First-principles data

1. an isolated pair of neutral F and Cr atoms, lowest electronic state found, the interaction energy over the bare nuclei's repulsion: scalar-relativistic r2SCAN (remark: not checked against measurements) screening function at an interatomic distance of 1.5 Å -0.00171
2. rutile GeO2 (space group P42/mnm), vacancy of Ge next to a vacancy of O, charge -1, spin 1/2, about Cs symmetry, nucleus: O with 2 Ge at 1.90 to 1.91 Å, with the most spin: r2SCAN on HSE06 geometries (remark: in a test radical the isotropic part was over 25% off the all-electron value) isotropic ¹⁷O HFCC -93.1 MHz, b(¹⁷O) in A∥ = a + 2b -118 MHz
3. SiH2I2/m-ZrO2(-111) (clean surface), coverage 0.75 per nm², reacted: split into SiH2I (on O and Zr) and I (on Zr), 1 I-Si bond opened: ωB97M-V//r2SCAN+rVV10 (remark: not checked against measurements; other products may be lower) reactive adsorption energy relative to the gas-phase molecule (negative = exothermic) -3.12 eV
4. gas-phase dissociation In(EtCp)Me⁻ (rearranged) → In(EtCp) + CH3⁻: ωB97M-V//ωB97X-D3(BJ) (remark: not checked against measurements) energy change on dissociation at 0 K 2.00 eV
5. clean InP(110) slab, reaction Si2H6(g) → SiH3* + SiH3* (dissociative adsorption; SiH3 goes to the In atom and SiH3 to the P atom) at two top atoms that surface each other across a trough (bare In and bare P), 1.47 nm² cell: r2SCAN+rVV10 TS bond length of the new Si-In bond 2.93 angstrom, TS bond length of the new Si-P bond 2.56 angstrom, Si-Si distance at the transition state (a bond that the reaction breaks) 2.59 Å
6. hydroxylated α-quartz SiO2(0001) with 9.7 geminal silanols per nm², etch step (*O)2Si(OH)2 + HF(g) + HF(g) → (*O)SiF(OH)2 + *OH + HF(g) (HF breaking the Si-O back bond, with a second HF as the proton's relay), 1.44 nm² cell: r2SCAN+rVV10 (remark: not checked against measurements) total adsorption energy of both molecules before reaction, negative if bound -1.17 eV, energy change of reaction, separated reactants to products after desorption 0.35 eV, reaction energy ΔE = E(separated products) − E(separated reactants), best site found -0.29 eV, reaction energy to the adsorbed products, referenced to the separated reactants, excluding desorption -0.17 eV
7. an isolated pair of neutral Fe and La atoms, lowest electronic state found, spin-unrestricted: scalar-relativistic r2SCAN number of spin-up minus spin-down electrons with the atoms 0.7 Å apart 1, number of spin-up minus spin-down electrons with the atoms 0.8 Å apart 1, number of spin-up minus spin-down electrons with the atoms 0.9 Å apart 1, number of spin-up minus spin-down electrons with the atoms 1 Å apart 1, number of spin-up minus spin-down electrons with the atoms 1.1 Å apart 1, number of spin-up minus spin-down electrons with the atoms 1.2 Å apart 1
8. CuAl2 (space group I4/mcm), vacancy-mediated migration of Ti, on Al's site, paired with a vacancy of Al: PBEsol on r2SCAN geometries (remark: the same calculation in r2SCAN missed its lab check) extrinsic diffusion activation energy (fixed vacancy concentration) 0.62 eV